MACE-MPA-0 (machine-learned potential) run on SrCd2Sb2 (space group #164) finished: Hill shear modulus = 14.59 GPa, modulus of elasticity (Hill average) = 38.92 GPa, elastic stiffness c11 = 65.77 GPa, elastic stiffness c12 = 32.14 GPa, elastic stiffness c13 = 24.63 GPa, elastic stiffness c33 = 58.94 GPa
MACE-MPA-0 (machine-learned potential) run on MoAg7 (space group #139) (remark: not the ground state) finished: Hill shear modulus = 30.10 GPa, modulus of elasticity (Hill average) = 81.20 GPa, highest Gamma-point phonon wavenumber of the calculated cell = 162.0 cm⁻¹, Poisson's ratio νH in the Hill approximation = 0.349, polycrystalline longitudinal sound velocity = 3.619 km s⁻¹, isotropic aggregate VS = 1.744 km s⁻¹